Computed values

SnGeBi₄S₈ (C2/m, No. 12), 2D sheet, layer count 2 / HSE06 / computed smallest direct gap 1.180 eV